Within r2SCAN+U+rVV10, NiNbF8 (R3) (remark: the magnetic order is undecided) is found to have a magnetic moment of 0.17 Bohr magnetons per atom.
LaYCrO6 (P-1) was studied in DFT-r2SCAN, where its calculated density equals 5.13 g/cm^3, its energy above the convex hull of competing phases equals -24 meV/atom and its cohesive energy per atom equals 6.22 eV/atom.
Within r2SCAN+rVV10, Nb5Se4 (I4/m) is found to have a calculated density of 7.69 g/cm^3, a cohesive energy per atom of 5.78 eV/atom and a DOS at E_F of 0.526 per eV per atom.
NiPd2 (Immm) (double counting: fixed, bands: pbesol, kelvin: 600) was studied in PBEsol+DMFT at 600 K with a fixed double counting, paramagnetic, where its DMFT-calculated electronic gap of the paramagnet equals 0.0 eV, its effective mass enhancement from dynamical mean-field theory equals 1.90, its electronic specific heat coefficient γ per formula unit from dynamical mean-field theory equals 33.4 mJ/(mol K²), its largest long-lived local moment along one axis in paramagnetic DMFT equals 0.60 μB and its maximum root-mean-square z component of the instantaneous local moment in DMFT equals 1.07 μB.
W4Al (I4/m) was studied in DFT-r2SCAN, where its atomic volume equals 15.7 Å3/atom.
Within DFT-r2SCAN, La3Th3PaO13 (R3m) is found to have a calculated density of 8.58 g/cm^3, an energy above the convex hull of competing phases of 19 meV/atom and a cohesive energy per atom of 7.63 eV/atom.
Mg3SbP (Ibca) was studied in r2SCAN+rVV10, where its calculated density equals 2.97 g/cm^3, its energy above the convex hull of competing phases equals 41 meV/atom and its cohesive energy per atom equals 2.97 eV/atom.
Within DFT-r2SCAN, SrGa2Si4 (Cmc21) (NM calculation) is found to have an atomic volume of 20.7 Å3/atom.